At the RPA+ on HSE06's orbitals level, migration of the Ti_Hf–Vac_Hf pair in polar orthorhombic hafnium oxide (-4 charge state) (remark: this method missed its lab check) shows an E_mig for diffusion along [0 0 1] of 2.52 eV.
At the DFT-r2SCAN level, migration of the Sr_Zr–Vac_Zr pair in monoclinic zirconia (-6 charge state) (remark: The guest and the vacancy have formal charges of one sign, so they may repel, and be kept together only by the definition) shows a migration barrier height along [0 1 0] of 3.09 eV, a max. E_TS over solute jumps of 2.38 eV, a (1 0 0) in-plane migration barrier (upper bound) of 3.42 eV and an upper-bound migration barrier for 3D percolation of 4.15 eV.
At the RPA+ on r2SCAN's orbitals level, tin diffusing interstitially in zinc telluride (ZnTe) (neutral) (remark: this method missed its lab check) shows a migration barrier in all three dimensions of 0.43 eV.
At the RPA+ on HSE06's orbitals level, Sn migration by the vacancy mechanism in InP (zinc-blende, on In's site, paired with a vacancy of In, charge -2) (remark: this method missed its lab check) shows a migration barrier in all three dimensions of 2.03 eV.
According to r2SCAN on a learned potential's paths, titanium diffusing interstitially in hexagonal Ti₅Ga₃Al [P6₃/mcm, #193] (path: the easiest) has a migration energy ΔE_m of 0.34 eV.
According to RPA+ on HSE06's orbitals, S migration by the interstitial mechanism in BN (hexagonal, charge -2) (remark: this method missed its lab check) has a migration energy within the (0 0 1) plane of 0.90 eV.
According to DFT-r2SCAN, chlorine diffusing interstitially in bixbyite indium oxide (-1 charge state) has an energy barrier for three-dimensional migration of 1.90 eV.
At the DFT-HSE06 level, O migration by the vacancy mechanism in Al2O3 (θ-phase, charge +2) (remark: not checked against measurements) shows a migration barrier for a second-nearest-neighbor hop of 2.57 Å of 1.77 eV.
According to DFT-HSE06, vanadium diffusing interstitially in gallium phosphide (GaP) (neutral, unpaired electrons: 5) has an energy barrier for three-dimensional migration of 0.85 eV.
At the DFT-HSE06 level, aluminum diffusing interstitially in orthorhombic disilicon dinitride oxide (+3 charge state) shows a migration barrier height along [0 0 1] of 0.84 eV.
According to DFT-r2SCAN, platinum diffusing interstitially in silicon (Si) (neutral) has an energy barrier for three-dimensional migration of 0.27 eV.
According to DFT-r2SCAN, Zr migration by the interstitial mechanism in ZnO (wurtzite, charge +4) (remark: In r2SCAN another form that isn't compact lies up to 0.4 eV below the one that the barrier counts from; this method missed its lab check) has a migration energy within the (0 0 1) plane of 1.39 eV.
According to r2SCAN on a learned potential's paths, Cu migration by the vacancy mechanism in CaYCuTe2S [Cmcm] (charge: 1, path: the easiest) has a migration energy ΔE_m of 0.63 eV.
According to DFT-r2SCAN, migration of the N_C–Vac_C pair in 4H-silicon carbide (+2 charge state, unpaired electrons: 1) has a migration barrier within the (0 0 1) plane of 4.36 eV, a max. E_TS over solute jumps of 4.11 eV and an upper-bound migration barrier for 3D percolation of 4.85 eV.
According to r2SCAN on a learned potential's paths, magnesium vacancy migration in orthorhombic MgZnO₂ [Pmc2₁, #26] (ion charge: 2, path: the easiest) has a migration energy ΔE_m of 1.19 eV.
At the RPA+ on r2SCAN's orbitals level, migration of the La_Ge–Vac_Ge pair in rutile germanium dioxide (-5 charge state) (remark: this method missed its lab check) shows an E_mig for diffusion along [0 0 1] of 2.70 eV.
According to RPA+ on HSE06's orbitals, Sb migration by the vacancy mechanism in C (diamond-cubic, on C's site, paired with a vacancy of C, charge -1) (remark: r2SCAN's barrier changed by -0.91 eV from the smaller supercell to the larger, so it may not be converged in the cell's size; r2SCAN's value in the smaller cell, where this and the later corrections are taken, differs from the larger cell's by 0.60 eV; HSE06's own value at that k-point differs by 0.70 eV from that with the cell's usual sampling, so the defect's levels disperse or its state differs; The program warned of gap_may_close; this method missed its lab check) has a migration barrier in all three dimensions of 10.25 eV.
According to RPA+ on r2SCAN's orbitals, titanium diffusing interstitially in zircon-type hafnium silicate (+2 charge state, unpaired electrons: 2) (remark: this method missed its lab check) has an E_mig for diffusion along [0 0 1] of 0.33 eV.
At the RPA+ on r2SCAN's orbitals level, bromine diffusing interstitially in zinc-blende ZnS (+1 charge state) (remark: this method missed its lab check) shows a migration barrier in all three dimensions of 0.85 eV.
At the DFT-r2SCAN level, Pt migration by the interstitial mechanism in ZrSiO4 [I41/amd] (zircon-type, charge +2) shows a migration barrier height along [0 0 1] of 1.11 eV and an upper-bound migration barrier for 3D percolation of 2.62 eV.
At the RPA+ on r2SCAN's orbitals level, zirconium diffusing interstitially in ordered zinc-blende SiGe (+1 charge state, unpaired electrons: 3) (remark: If the spin changes on the way, to 1 unpaired electrons, the barrier in r2SCAN could be as low as 1.99 eV; If the spin changes on the way, to 1 unpaired electrons, the barrier in HSE06 could be as low as 2.05 eV) shows a migration barrier in all three dimensions of 2.42 eV.
According to DFT-r2SCAN, sulfur diffusing interstitially in rhombohedral yttrium oxyfluoride (-2 charge state) (remark: In r2SCAN a form with the displaced host atom further from the guest, or the host further rearranged, lies up to 0.2 eV below the lowest compact form) has a migration barrier within the (0 0 1) plane of 0.76 eV and an upper-bound migration barrier for 3D percolation of 2.50 eV.
According to RPA+ on HSE06's orbitals, titanium diffusing interstitially in aluminum arsenide (AlAs) (+1 charge state, unpaired electrons: 3) has a migration barrier in all three dimensions of 1.96 eV.
According to r2SCAN on a learned potential's paths, Pd migration by the vacancy mechanism in kotulskite (PdTe) [P63/mmc] (path: the easiest) has a migration energy ΔE_m of 0.67 eV.